Simulation summary

* clean W(110) compared with amorphous SiO<sub>2</sub> with an OH density of 4.1 nm⁻², initial uptake of HfI4 with no inhibitor, precursor supplied at 10 Pa: transition-state theory on r²SCAN+rVV10 (no better than guessing on published processes) (remark: this method missed its lab check on sticking probabilities; first steps on ideal surfaces, not a film's selectivity; one patch of a glass that a learned potential made; the reference surface relaxed to a lower form; the slab has a lower form; this approach missed its lab check on selectivity; uptake on W(110) may be too high) log10 of the uptake rate on W(110) over that on SiO2 (150 °C) 0.0, log10 of the uptake rate on W(110) over that on SiO2 (250 °C) 0.0, log10 of the uptake rate on W(110) over that on SiO2 (350 °C) 0.0